Simulation summary

Q: What does r2SCAN+rVV10//rev-vdW-DF2 give for W(CO)3 adsorbed on Si-terminated tetragonal WSi2(112) (remark: the same calculation in rev-vdW-DF2 missed its lab check)?
A: The formation energy relative to W(s), CH4(g), H2O(g) and H2(g) is 4.70 eV.